First-principles data

Compound, Case, Theory, Remark, Result
"surface reaction CH3C(CH)NC(CH2)NC(CH2)CH2* → CH3C(C)NC(CH2)NC(CH2)CH2* + H* over η2-CuAl(001) (Al/Cu termination, b < c < a setting)", -, RPBE//rev-vdW-DF2, -, activation energy (E_a) relative to the adsorbed reactant state 1.76 eV
SiO2 on 4H-SiC(1-100), O atom (bonded to 3 Si at 1.83 to 1.85 Å; 4.0 Å from the defect's centre; 1.3 Å into the 4H-SiC from the interface) at interstitial C (charge +2; 1.6 Å into the amorphous SiO2 from the interface) in a stack, r2SCAN ΔSCF on HSE06 geometries, atoms' shifts narrowly missed their lab check; one small model of the interface; includes a wider rearrangement of the stack; atoms move off their sites; includes this model's interface dipole, O 1s XPS peak shift toward higher binding energy from the average position inside the amorphous SiO2 before the defect is introduced 1.84 eV
O vacancy next to 2 substitutional Y on 2 Hf sites near the amorphous SiO2/monoclinic HfO2(001) interface, "0.2 Å inside the m-HfO2 layer, measured from interface 1", r2SCAN, one site in one model; shallow levels aren't counted; the defect moves or rebonds away from this site, "thermodynamically stable charge state at E_F = E_VBM of monoclinic HfO2 0.00 e; charge state of lowest formation energy, Fermi level at the CBM of monoclinic HfO2 -2 e"
β-Si3N4(0001) surface terminated with 6.0 NH2 and 6.0 NH per nm², "band of the N-H stretch of weakly hydrogen-bonded NH bonded to two Si (one mode per cell) at the reacting site after the step N-H* + N-HfCl3* → (N)2HfCl2* + HCl (earlier: HfCl4 binds at N-H and loses Cl as HCl), cell covering 1.5 square nanometres", r2SCAN+rVV10, such values missed their lab check in r2SCAN+rVV10; the product may have lower forms, harmonic vibrational frequency 3437 cm-1; ω_harm (D in place of H) 2511 cm-1